According to optB88-vdW//rev-vdW-DF2, the reaction Co(iPr-amd)2(g) + 2 SiH4(g) → CoSi2(s) + 6 C2H4(g) + 4 HCN(g) + 7 H2(g) (iPr-amd: N,N'-diisopropylacetamidinate) (remark: this method missed its lab check, putting depositions too far uphill) has an electronic reaction energy of 9.93 eV, a reaction free energy with each gas at 1 bar (200 °C) of -1.49 eV, a reaction free energy with each gas at 1 bar (300 °C) of -3.52 eV and a reaction free energy with each gas at 1 bar (400 °C) of -5.56 eV.
According to HSE06, Al on Si's site next to B on Si's site in α-quartz SiO2 [P3221] (in its lowest form at each charge) (remark: the pair may not be bound; energies and stresses disagree on it; not checked against measurements) has a pressure coefficient of the transition level's height above the valence band (-1/-2) of -20 meV/GPa and a pressure coefficient of the transition level's depth below the conduction band (-1/-2) of 125 meV/GPa.
At the r²SCAN level, indium antimonide [F-43m, #216] (fully relaxed (111)[1-10] shear deformation) shows a true shear stress (at 21% shear strain) of 2.96 GPa, a true shear stress (at 24.5% shear strain) of 3.15 GPa, a true shear stress (at 28% shear strain) of 3.24 GPa, a true shear stress (at 31.5% shear strain) of 3.22 GPa and a true shear stress (at 35% shear strain) of 3.04 GPa.
At the HISS level, In on Hf's site near the interface of amorphous HfO2 on amorphous In3GaZn2O8 (5.6 Å into the amorphous HfO2 from interface 2, at a site bonded to 6 O) (remark: one site in one model; involves a charge at which the stack's own anions bond to each other; the same calculation in HSE06 missed its lab check) shows a transition level above valence band of amorphous In3GaZn2O8 (+1/-1) of 1.75 eV.